Computed values

LaMg4Co (Pmma) | r2SCAN meta-GGA (remark: metallic, and in good metals electrons carry most of the heat) | B/G ratio: 1.67 | longitudinal elastic wave velocity (vl): 4.63 km/s | shear sound velocity: 2.67 km/s | vm: 2.97 km/s | Debye temp.: 312 K | lower limit of lattice thermal conductivity: 0.69 W/m-K
Ba2V3O9 (P21) | r2SCAN+U | B/G ratio: 1.78 | longitudinal elastic wave velocity (vl): 4.58 km/s | shear sound velocity: 2.60 km/s | vm: 2.89 km/s | Debye temp.: 349 K | lower limit of lattice thermal conductivity: 0.90 W/m-K
PtNi (I4/mmm) | r2SCAN meta-GGA (remark: metallic, and in good metals electrons carry most of the heat) | B/G ratio: 2.54 | longitudinal elastic wave velocity (vl): 4.75 km/s | shear sound velocity: 2.41 km/s | vm: 2.71 km/s | Debye temp.: 341 K | lower limit of lattice thermal conductivity: 0.96 W/m-K
CuNbHfSi2 (C2/m) | r2SCAN meta-GGA (remark: metallic, and in good metals electrons carry most of the heat) | B/G ratio: 1.64 | longitudinal elastic wave velocity (vl): 6.16 km/s | shear sound velocity: 3.57 km/s | vm: 3.97 km/s | Debye temp.: 478 K | lower limit of lattice thermal conductivity: 1.2 W/m-K
InBiSe3 (R3m) | r2SCAN+rVV10 | B/G ratio: 2.34 | longitudinal elastic wave velocity (vl): 2.82 km/s | shear sound velocity: 1.47 km/s | vm: 1.65 km/s | Debye temp.: 163 K | lower limit of lattice thermal conductivity: 0.35 W/m-K
NiSrSb (P63/mmc) | r2SCAN+rVV10 (remark: metallic, and in good metals electrons carry most of the heat) | B/G ratio: 2.03 | longitudinal elastic wave velocity (vl): 4.22 km/s | shear sound velocity: 2.30 km/s | vm: 2.56 km/s | Debye temp.: 261 K | lower limit of lattice thermal conductivity: 0.57 W/m-K
PdGdKO3 (C2/m) | r2SCAN meta-GGA | B/G ratio: 1.81 | longitudinal elastic wave velocity (vl): 4.82 km/s | shear sound velocity: 2.72 km/s | vm: 3.03 km/s | Debye temp.: 365 K | lower limit of lattice thermal conductivity: 0.94 W/m-K
Al4Zn4Ag3 (P-1) | r2SCAN meta-GGA (remark: metallic, and in good metals electrons carry most of the heat) | B/G ratio: 4.19 | longitudinal elastic wave velocity (vl): 4.23 km/s | shear sound velocity: 1.80 km/s | vm: 2.03 km/s | Debye temp.: 242 K | lower limit of lattice thermal conductivity: 0.69 W/m-K
Co2TaMg (P4/mmm) | r2SCAN meta-GGA (remark: metallic, and in good metals electrons carry most of the heat) | B/G ratio: 1.44 | longitudinal elastic wave velocity (vl): 4.92 km/s | shear sound velocity: 2.95 km/s | vm: 3.27 km/s | Debye temp.: 398 K | lower limit of lattice thermal conductivity: 1.0 W/m-K
Co5Ba6O15 (P1) | r2SCAN+U | B/G ratio: 2.11 | longitudinal elastic wave velocity (vl): 5.32 km/s | shear sound velocity: 2.87 km/s | vm: 3.20 km/s | Debye temp.: 394 K | lower limit of lattice thermal conductivity: 1.1 W/m-K
FeMnSi (P3m1) | r2SCAN meta-GGA (remark: metallic, and in good metals electrons carry most of the heat) | B/G ratio: 1.21 | longitudinal elastic wave velocity (vl): 7.21 km/s | shear sound velocity: 4.52 km/s | vm: 4.97 km/s | Debye temp.: 673 K | lower limit of lattice thermal conductivity: 1.9 W/m-K
BeAg2SiTe4 (I-4) | r2SCAN+rVV10 | B/G ratio: 2.67 | longitudinal elastic wave velocity (vl): 3.71 km/s | shear sound velocity: 1.85 km/s | vm: 2.08 km/s | Debye temp.: 205 K | lower limit of lattice thermal conductivity: 0.45 W/m-K
SnCa2N (Cmcm) | r2SCAN meta-GGA (remark: metallic, and in good metals electrons carry most of the heat) | B/G ratio: 1.60 | longitudinal elastic wave velocity (vl): 4.97 km/s | shear sound velocity: 2.90 km/s | vm: 3.22 km/s | Debye temp.: 343 K | lower limit of lattice thermal conductivity: 0.77 W/m-K
NbSeCl3 (P2/c) | r2SCAN+rVV10 | B/G ratio: 2.29 | longitudinal elastic wave velocity (vl): 2.76 km/s | shear sound velocity: 1.45 km/s | vm: 1.62 km/s | Debye temp.: 166 K | lower limit of lattice thermal conductivity: 0.37 W/m-K
GaIn2Ba2 (C2/m) | r2SCAN meta-GGA (remark: metallic, and in good metals electrons carry most of the heat) | B/G ratio: 1.58 | longitudinal elastic wave velocity (vl): 3.21 km/s | shear sound velocity: 1.88 km/s | vm: 2.09 km/s | Debye temp.: 188 K | lower limit of lattice thermal conductivity: 0.36 W/m-K
Au4CuMg (C2/m) | r2SCAN meta-GGA (remark: metallic, and in good metals electrons carry most of the heat) | B/G ratio: 5.27 | longitudinal elastic wave velocity (vl): 3.31 km/s | shear sound velocity: 1.29 km/s | vm: 1.46 km/s | Debye temp.: 171 K | lower limit of lattice thermal conductivity: 0.51 W/m-K